First-principles data

Crystal  Symmetry  Functional  Result
AgCd<sub>8</sub>Zn<sub>7</sub>Sn<sub>16</sub>Sb<sub>32</sub>  P-4, no. 81  r²SCAN+rVV10  formation energy per atom -0.05 eV per atom
Co<sub>12</sub>Pt<sub>17</sub>  I-43m, no. 217  r2SCAN meta-GGA  maximum magnetic moment on an individual atom 2.23 μ_B; magnetization 0.93 T; magnitude of the spin polarisation P at the Fermi energy 55 %; energy of the lowest non-ferromagnetic order relative to the ferromagnetic state 50 meV per magnetic atom